{"compound": "Rb₂TiBr₄I₂", "space_group": "C2/m, #12", "system": "(010) slab, 7.5 Å thick layer", "method": "N12-SX", "computed VBM–CBM gap [eV]": 2.48}
{"compound": "RhSn₄ intermetallic", "space_group": "Ccce, #68", "system": "(010) slab, 11.5 Å thick layer", "method": "PET-OMAD-S (machine-learned potential)", "surface energy σ [J/m^2]": 0.53}
{"compound": "HfZr₂MoC₄ (hafnium zirconium molybdenum carbide)", "space_group": "C2/m, #12", "method": "PET-OMat-S (machine-learned potential)", "G_VRH [GPa]": 170.6, "modulus of elasticity (Hill average) [GPa]": 415.7, "νH": 0.218, "polycrystalline P-wave velocity [km/s]": 7.396, "polycrystalline shear wave velocity [km/s]": 4.441, "θD from the mean sound velocity [K]": 636.8}
{"compound": "C40 VSi₂", "space_group": "P6₄22, #181", "system": "(112̄0) slab, 7.6 Å thick layer", "method": "DFT (PBEsol)", "density of states within about 0.2 eV of the Fermi energy [states/eV per atom]": 0.724}
{"compound": "Mg₂Ru₂Sn intermetallic", "space_group": "P4/mbm, #127", "system": "(100) slab, 6.6 Å thick layer", "method": "DFT (PBEsol)", "E_vac − EF [eV]": 3.89}
{"compound": "ZrTiPd intermetallic", "space_group": "P4/mmm, #123", "system": "(101) slab, 12.2 Å thick layer", "method": "hybrid DFT (HSE06)", "E_vac − EF [eV]": 3.15}
{"compound": "Pd₂NiSb₆ (palladium nickel antimonide)", "space_group": "P3̄1m, #162", "method": "DFT (PBEsol)", "remark": "without LO-TO splitting", "highest Γ-point phonon frequency [1/cm]": 217}
{"compound": "PtCu3", "space_group": "Pm-3m", "system": "Hf substituting for Cu, 1 in 24", "method": "DFT (r2SCAN)", "unit-cell edge length a [Å]": 3.711, "average distance from the impurity site to the 12 nearest atoms [Å]": 2.688, "relative variation of the volume per atom [%]": 2.273}
{"compound": "K2TlBr3", "space_group": "Immm", "method": "DFT (PBEsol)", "V/N [Å³/atom]": 35.2}
{"compound": "Nb₂Si₃C₅", "space_group": "P3m1, #156", "system": "point defect N_C (site 3 of 5), 1 in every 20 substituted", "method": "rev-vdW-DF2", "density of states within about 0.4 eV of the Fermi energy [states/eV per atom]": 0.335}
{"compound": "Ti2AlN", "space_group": "P63/mmc", "method": "DFT (r2SCAN)", "density of states within about 0.2 eV of the Fermi energy [states/eV per atom]": 0.452}
{"compound": "LaPdGeP", "space_group": "P4/nmm, #129", "system": "(100) slab, 12.5 Å thick layer", "method": "v2-sregTM", "density of states within about 0.2 eV of the Fermi energy [states/eV per atom]": 0.516}
{"compound": "Fe₃Co₃Ni₄ intermetallic", "space_group": "P3m1, #156", "system": "point defect Cu_Ni (next to 3 Fe and 9 Ni), x_Cu = 6.25%", "method": "DFT (PBEsol)", "density of states within about 0.4 eV of the Fermi energy [states/eV per atom]": 1.139, "spin polarisation of the electronic states near the Fermi level [%]": -37.06, "maximum local spin moment [μ_B]": 2.393}
{"compound": "Fe4Al3", "system": "(001) film, about 10 Å thick ({100} on the underlying cubic axes), with In for the outermost Al", "method": "DFT (PBEsol)", "E_vac − EF [eV]": 3.99}
{"compound": "MnPt₄PdAs (manganese platinum palladium arsenide)", "space_group": "P4/mmm, #123", "system": "point defect Pdᵢ[0], 28-atom simulation cell", "method": "PBEsol+DMFT", "largest paramagnetic-state d-shell local moment at long times [μ_B]": 4.154, "maximum equal-time d-shell moment [μ_B]": 4.229}
{"compound": "InAlN₂ (indium aluminum nitride)", "space_group": "Pna2₁, #33", "system": "(010) slab, 10.0 Å thick layer", "observed": "Al0.5In0.5N (alloy, wurtzite, P63mc): optical gap = 2.56 eV (film, sputtered on sapphire, degenerate n-type 10^20-10^21 cm-3, Burstein-Moss shifted)", "method": "DFT-LDA", "computed lowest direct bandgap [eV]": 1.321}
{"compound": "In₃Ga₄AlN₈ (indium gallium aluminum nitride)", "space_group": "Pm, #6", "system": "point defect Al_Ga[0] (site 2 of 4), 32-atom simulation cell", "method": "GW (G0W0 from r2SCAN)", "computed largest energy gap near the Fermi level [eV]": 1.807, "computed HOMO-LUMO energy gap ΔEHL [eV]": 1.807}
{"compound": "Sn₂TiO₄ (tin titanium oxide)", "space_group": "P4₂/mbc, #135", "system": "point defect P_Sn, 1 in every 8 substituted", "method": "hybrid DFT (HSE06)", "computed HOMO-LUMO energy gap ΔEHL [eV]": 0.000}
{"compound": "Ni3ZnAl2", "space_group": "P4/mmm", "system": "(110) surface, 8.1 Å film", "method": "MACE-MPA-0 (machine-learned potential)", "surface energy σ [J/m^2]": 1.52}
{"compound": "Ca₂PtAu intermetallic", "space_group": "P4/mmm, #123", "system": "point defect Cu_Au, 1 in every 8 substituted", "method": "hybrid DFT (HSE06)", "density of states within about 0.4 eV of the Fermi energy [states/eV per atom]": 0.365}
{"compound": "Nb6Mo5Co", "space_group": "Immm", "method": "PET-OMat-S (machine-learned potential)", "bulk modulus K [GPa]": 205}
{"compound": "MgTi₂C (magnesium titanium carbide)", "space_group": "R3̄m, #166", "method": "mBEEF", "density of states within about 0.4 eV of the Fermi energy [states/eV per atom]": 0.542}
{"compound": "CdZn₂Se₃ (cadmium zinc selenide)", "space_group": "I4̄m2, #119", "system": "point defect Znᵢ[0], 30-atom simulation cell", "method": "MN15", "computed largest energy gap near the Fermi level [eV]": 2.212, "computed HOMO-LUMO energy gap ΔEHL [eV]": 2.212}
{"compound": "Sc₃InC (scandium indium carbide)", "space_group": "R3̄m, #166", "system": "point defect Ge_In, 1 in every 7 substituted", "method": "DFT (r2SCAN)", "unit-cell edge length a [Å]": 6.402, "unit-cell parameter c [Å]": 7.842, "average distance from the impurity site to the 12 nearest atoms [Å]": 3.182, "relative variation of the volume per atom [%]": -1.027}